DFT results

r²SCAN gives orthorhombic LiBaPbSn [Cmcm] a V/N of 30.6 Å3/atom. r²SCAN gives orthorhombic CuMgVO$_{4}$ [Cmcm] an E$_{f}$ of -2.28 eV atom⁻¹. HSE06 predicts that Li2ZrF6 [P42/mnm] has a computed energy band gap of 8.85 eV. r2SCAN+rVV10 predicts that Cs₂AuN₃ [P4/mmm, No. 123] has a V/N of 27.0 Å3/atom. HSE06 predicts that orthorhombic CaPbI$_{4}$ [Pmma] has a computed energy band gap of 2.44 eV. LDA gives tetragonal OsIrBeB$_{2}$ [P4/nmm] an attenuation length at a wavelength of 30.4 nm from time-dependent DFT of 22.9 nm, an attenuation length at a wavelength of 58.4 nm from time-dependent DFT of 5.4 nm, a reflectivity at 30.4 nm (TDDFT) of 1.56 % and a reflectivity at 58.4 nm (TDDFT) of 37.3 %. PBEsol predicts that CaNbO3(OH) [P21] has a V/N of 11.4 Å3/atom. r²SCAN gives elpasolite K$_{2}$NaScF$_{6}$ an electronic part of the relative permittivity (ε$_{el}$) of 2.03, a frequency of the lowest Γ-point optical mode of -66 cm⁻¹ and a wavenumber of the highest vibrational mode at the Brillouin zone center with TO–LO splitting of 585 cm⁻¹.